{"compound": "τ-boride Ni21Zr2B6", "method": "DFT (PBE)", "maximum spin magnetic moment on a single atom [μ_B]": 0.000}